DFT results

At the rev-vdW-DF2 level, the band of the antisymmetric Hf-O stretch of O bonded to three Hf and Mo (mixed with the Mo-O stretch of O bonded to three Hf and Mo; the highest in wavenumber of 3 such; one mode per cell) at the reacting site after the step O-MoF5* + H2O → O-MoF4(OH)* + HF (earlier: MoF6 binds at O-H and loses F as HF) on hydroxylated monoclinic HfO2(-111), with 2.3 terminal OH and 2.3 bridging OH per nm² (1.3 nm² cell) (remark: not checked against measurements; other bonds also changed, which the equation doesn't show; the product may have lower forms; less sure, as it couples to atoms that were held) shows an integrated IR absorption intensity per cell, polarised along the surface normal of 30 km/mol.